Computed values

MnIrZn2 in Fm-3m
functional: r²SCAN + spin-orbit coupling
orbital moments (spins along [1 1 −1], Mn): 0.036 μB
orbital moments (spins along [1 −1 0], Mn): 0.040 μB

Au1 Pd9 Sb2 in P4/mmm, no. 123
functional: r2SCAN
field gradient Vzz (Au): 1.82 ×10²¹ V/m²
field gradient's asymmetry (Au): 0.00
quadrupole coupling size (Au): 24.1 MHz
highest NQR line (Au): 12.1 MHz